Within transition-state theory on r2SCAN+rVV10 (no better than guessing on published processes), the initial uptake of bis(cyclopentadienyl)ruthenium with no inhibitor on Ru(0001), with a quarter layer of O in hcp hollows (2×2) versus amorphous SiO2 with 4.1 OH per nm² (precursor at 10 Pa) (remark: this method missed its lab check on sticking probabilities; first steps on ideal surfaces, not a film's selectivity; one patch of a glass that a learned potential made; the slab has a lower form; this approach missed its lab check on selectivity; uptake on O-covered Ru may be too high) is found to have a log10 of the uptake rate on O-covered Ru over that on SiO2 (150 °C) of 18.2, a log10 of the uptake rate on O-covered Ru over that on SiO2 (250 °C) of 14.6 and a log10 of the uptake rate on O-covered Ru over that on SiO2 (350 °C) of 12.2.